{"formula": "Cu2SnCl6", "sg": "R-3", "xc": "rVV10", "bulk modulus [GPa]": 21}
{"formula": "LaPtGa2", "case": "(001) film, about 9 Å thick (on the ordered crystal's own axes), with Sn for the outermost Ga", "xc": "PBEsol", "work function [eV]": 4.26}
{"formula": "La4HfTi2O12", "sg": "R-3", "xc": "MACE-MPA-0 (machine-learned potential)", "bulk modulus [GPa]": 155}
{"formula": "Ac2Cd2AsPO2", "sg": "Imma", "xc": "r2SCAN", "formation energy [eV per atom]": -2.02}
{"formula": "KTlInF7", "sg": "Amm2", "xc": "HSE06", "density [g/cm³]": 5.110, "mean distance to the nearest neighbour [Å]": 2.223, "lattice constant a [Å]": 4.234, "lattice constant b [Å]": 6.806, "lattice constant c [Å]": 11.08, "mean distance from Tl to its 7 nearest neighbours [Å]": 2.201}
{"formula": "TiNbCo6", "sg": "P-6m2", "xc": "optPBE-vdW", "density of states within about 0.4 eV of the Fermi level [states/eV per atom]": 1.300}
{"formula": "TaV2W3", "sg": "P4/mmm", "xc": "AM05", "density of states within about 0.4 eV of the Fermi level [states/eV per atom]": 0.826}
{"formula": "ordered InP0.25As0.25Sb0.5", "sg": "P3m1", "xc": "MACE-MPA-0 (machine-learned potential)", "remark": "without LO-TO splitting", "highest zone-center phonon frequency [cm⁻¹]": 301}
{"formula": "CoNiB2", "sg": "Amm2", "xc": "SCAN", "density of states within about 0.4 eV of the Fermi level [states/eV per atom]": 0.443}
{"formula": "BaCaAuO2Cl", "sg": "P2/m", "xc": "AM05", "mean electron effective mass [electron masses]": 0.65}
{"formula": "BiInTe3", "sg": "P21/m", "xc": "r²SCAN+D3(BJ)", "volume [Å³ per atom]": 39.6}
{"formula": "ScHfIrRh", "sg": "F-43m", "case": "Ru_Rh, 1 in every 8 substituted", "xc": "r²SCAN+rVV10", "density of states within about 0.4 eV of the Fermi level [states/eV per atom]": 0.578}
{"formula": "SrCo2Ga2", "sg": "I4/mmm", "case": "(100) surface plane, 4.1 Å thick film", "xc": "PBEsol", "density of states within about 0.2 eV of the Fermi level [states/eV per atom]": 1.020, "largest spin moment on one atom [μB]": 1.075}
{"formula": "magnesium orthosilicate", "sg": "Fddd", "case": "(001) surface plane, 10.8 Å thick film", "xc": "PBEsol", "surface energy [J/m²]": 1.16}
{"formula": "IrCo3Al4", "sg": "P4/mmm", "case": "neutral Co_Ir, supercell size: 32 atoms", "xc": "PBEsol", "mean outward shift of the defect site's first shell of neighbours [Å]": -0.052, "largest shift of a host atom [Å]": 0.052}
{"formula": "Ti2In", "sg": "I4/mmm", "xc": "HSE06", "calculated band gap [eV]": 0.00}
{"formula": "TiRh6Al5", "sg": "Cmmm", "xc": "PET-MAD-S 1.6 (machine-learned potential)", "bulk modulus [GPa]": 181}
{"formula": "CdHgZnS3", "sg": "Pmm2", "case": "In_Zn (site 2 of 2), 1 in every 4 substituted", "xc": "r2SCAN", "substitution energy [eV]": 1.08}
{"formula": "ordered GaP0.75Sb0.25", "sg": "I-42m", "case": "Si_P (site 2 of 2), 1 in every 12 substituted", "xc": "r2SCAN", "lattice constant a [Å]": 5.602, "lattice constant c [Å]": 11.34, "mean distance from the doped site to its 4 nearest neighbours [Å]": 2.398, "change in volume per atom [%]": 0.443}
{"formula": "TiZn3", "sg": "P6_3/mmc", "case": "(0001) surface plane, 10.7 Å thick film", "xc": "HSE06", "work function [eV]": 3.83}
{"formula": "Ag2TlAlS4", "sg": "I-4", "case": "Zn_Ag (site 1 of 2), 1 in every 8 substituted", "xc": "r2SCAN", "substitution energy [eV]": -0.71}
{"formula": "Ir4Co", "sg": "C2/m", "case": "neutral Co_Ir, supercell size: 30 atoms", "xc": "r2SCAN", "density of states within about 0.4 eV of the Fermi level [states/eV per atom]": 0.942, "spin polarisation near the Fermi level [%]": -12.40, "net spin moment of the cell [μB]": 16.39, "largest spin moment on one atom [μB]": 2.008}
{"formula": "Sr2HgP2", "sg": "Cmc2_1", "case": "Na_Sr (5-fold site), 5% Na-doped", "xc": "r2SCAN", "lattice constant a [Å]": 4.331, "lattice constant b [Å]": 16.64, "lattice constant c [Å]": 7.485, "mean distance from the doped site to its 5 nearest neighbours [Å]": 3.133, "change in volume per atom [%]": -0.180}
{"formula": "YNb2Ru3", "sg": "P4/mmm", "xc": "HSE06", "calculated band gap [eV]": 0.00}